DFT results

When an O atom (bonded to 2 In and 1 Zn; to 3 In and 1 Zn without the defect; 3.65 Å from the defect) at interstitial H (charge +1; as a hydroxyl; nearest metals Zn at 2.5 Å, Zn at 2.6 Å, Zn at 2.6 Å, In at 2.6 Å and In at 2.8 Å) in a-In-Zn-O (cation ratio In:Zn = 1:1) is calculated with LAK on r2SCAN geometries (remark: such values missed their lab check; a learned potential made the glass), the ¹⁷O NMR quadrupolar coupling parameter C_Q is 4.85 MHz.
When a Cl atom (in Cl4Ta; bonded to Ta) of reacted TaCl5 (split into Cl4Ta (on Ga and O) and Cl (on Ga)) on bare β-Ga2O3 (010) surface (adsorbed at an areal density of 0.73/nm²) is calculated with HSE06 ΔSCF on r2SCAN+rVV10 geometries (remark: not checked against measurements; the surface is metastable, as it has a lower form; other products may be lower), the Cl 2p3/2 binding energy shift with respect to the mean Cl bonded to Ta in the free TaCl5 molecule (5 atoms) is -1.52 eV.
We ran HISS on Au_Hf in ordered Hf0.5Zr0.5O2 (No. 7) (N↑ − N↓ equivalent to 1 μB at q = -2 and 0 μB at q = -3) (remark: it has rearranged away from the named sites; such values missed their lab check) and found that its vertical optical emission energy, conduction band to defect, charge -2 before capture is 0.92 eV and its vertical photoionization energy for electron emission from charge state -3 is 4.37 eV.
When K on Zn's site in wurtzite ZnO (P63mc) (charge 0, spin 1/2, about Cs symmetry, nucleus: Zn with 4 O at 1.95 to 1.98 Å, 3.32 Å from the atom with the most spin) is calculated with HSE06 (remark: the isotropic part lacks core polarization), the ⁶⁷Zn HFC tensor eigenvalue of least magnitude is -2.15 MHz, the principal component of A(⁶⁷Zn) with the second-largest absolute value is -2.34 MHz and the zinc-67 hyperfine interaction along the principal axis of strongest coupling is -2.51 MHz.
When the etch step (*Si)3Si• + IF5(g) → (*Si)3SiF + IF4(g) (the dangling bond taking F from IF5) on Si(111), with one H on each top Si atom (1.15 nm² cell) is calculated with HSE06-D3(BJ)//r2SCAN+rVV10 (remark: this method missed its lab check on barriers; a state is metallic, and so sensitive to the k-mesh; its electronic state is in doubt; semilocal DFT tends to lower or remove radicals' barriers), the reverse barrier from the adsorbed products is 2.00 eV and the effective activation energy E_a,eff (largest rise from any state to any subsequent state, desorption included) is 0.41 eV.
We ran r2SCAN on HSE06 geometries on S_O-Lu_Hf in baddeleyite-type HfO2 (q = 0, S = 1/2, 3-fold coordinated O site with a mean Hf–O distance of 2.08 Å, approximate C1 symmetry) (remark: this charge is never the stable one) and found that its total hafnium spin population is 0.00 electrons, its total lutetium spin population is 0.02 electrons, its total oxygen spin population is 0.44 electrons and its total sulfur spin population is 0.54 electrons.
We ran r2SCAN on an extra Sc atom in organosilicate low-k glass (SiCOH) with one methyl group bonded to each Si (E_F halfway between the valence and conduction band edges) (remark: not checked against measurements; the glass is a bond-switching model; a higher charge may be more stable) and found that its thermodynamically stable charge state is 1 e.
We ran r2SCAN with semicore states on an O atom (bonded to 3 In at 2.08 to 2.17 Å) in In2O3 with an amorphous structure (no defects, quench #6) (remark: such values missed their lab check; a learned potential made the glass) and found that its ¹⁷O NMR quadrupolar coupling parameter C_Q is 3.83 MHz.
We ran LAK on r2SCAN geometries on an O atom (bonded to 3 In at 2.05 to 2.06 Å) in amorphous 4:1:1 indium-gallium-zinc oxide (no defects, quench #5) (remark: such values missed their lab check; a learned potential made the glass) and found that its ¹⁷O NMR quadrupolar coupling parameter C_Q is 4.79 MHz.
When the reactant complex of the gas-phase ligand exchange YCl3 + AlH(CH3)2 → YHCl2 + Al(CH3)2Cl (singlet) is calculated with PBE0-D3(BJ)//ωB97X-D3(BJ) (remark: not checked against measurements), the H_rel (298 K, separated reactants as zero) is -139.8 kJ/mol.
We ran ωB97M-V//ωB97X-D3(BJ) on the reactant-side complex (gas-phase protolysis, Si(CH3)2(OH)2 + H2O → Si(CH3)(OH)3 + CH4) (multiplicity = 1) (remark: not checked against measurements) and found that its H_rel (298 K, separated reactants as zero) is -26.6 kJ/mol.
We ran HSE06 on r2SCAN geometries on an O atom (bonded to 4 In; 3.18 Å from the defect) at an O vacancy holding one H (charge +1; as H on metal; the missing O was bonded to 3 In; nearest metals In at 2.1 Å, In at 2.2 Å, In at 2.5 Å, Zn at 3.1 Å and Zn at 3.1 Å) in amorphous In-Zn oxide (In:Zn = 2:1) (remark: such values missed their lab check; a learned potential made the glass) and found that its ¹⁷O NMR quadrupolar coupling parameter C_Q is 3.67 MHz.
We ran r2SCAN on a Ga atom (bonded to 5 O; to 4 O without the defect; 2.43 Å from the defect) at interstitial H (charge -1; as a hydroxyl; nearest metals Ga at 2.4 Å, Ga at 2.5 Å, Ga at 2.9 Å, Ga at 3.0 Å and Ga at 3.2 Å) in a-Ga-Zn-O (cation ratio Ga:Zn = 5:1) (remark: not checked against measurements; a learned potential made the glass; metals trap two of the electrons; includes a lasting rearrangement of the glass; without the cell's charged background, about 0.2 eV higher per unit of positive charge; with the core hole its sign may differ) and found that its Ga 1s BE shift (initial state only) vs. mean Ga BE of the defect-free film is 0.08 eV and its ΔE_B(Ga 1s, initial state) with respect to the same site in the defect-free cell is -0.30 eV.
We ran RPBE//rev-vdW-DF2 on the reaction MoO2Cl2* + Si* → MoO2Cl* + SiCl* on Si-terminated Mo3Si(110) precovered with 11.8 O per nm² (A = 1.35 nm²) (remark: this method puts whole depositions too far uphill; the surface itself rearranges; the layer rearranges into a higher form than its reference, and a lower one may exist; it may split as it lands; an adsorbed state may be short-lived; the layer has a lower arrangement that the search missed) and found that its energy change of the surface reaction, each species adsorbed on its own is -1.04 eV.
We ran DD-PBE0 on HSE06 geometries on B on C's site next to Si on C's site in 4H-SiC (P63mc) (4H polytype, charge 0, spin 1/2, on the quasi-cubic site of C and the quasi-cubic site of C, about C1 symmetry, nucleus: B with 4 Si at 1.92 to 1.98 Å, part of the defect and with the most spin) and found that its ¹¹B Fermi contact term A_iso is 19.0 MHz, its A_dip(¹¹B) (A∥ = A_iso + 2A_dip) is 15.5 MHz, its nuclear quadrupole coupling constant of ¹¹B is 1.36 MHz and its site spin magnetisation (Voronoi-cell integration) is 0.219 electrons.
When V_O-Sc_Mg in B1 MgO (most stable configuration of each charge state) is calculated with HSE06 (remark: the pair may not be bound; the supercell may bias an open shell's anisotropy; not checked against measurements), the lowest eigenvalue of the elastic dipole tensor in charge state +2, with the Fermi level at the VBM (positive for lattice expansion) is 8.4 eV, the intermediate principal component of the defect elastic dipole in charge state +2, Fermi energy at the valence-band maximum, positive for a defect that expands the host is 8.9 eV and the largest elastic dipole eigenvalue at charge +2, Fermi energy at the valence-band maximum (positive if the lattice expands) is 8.9 eV.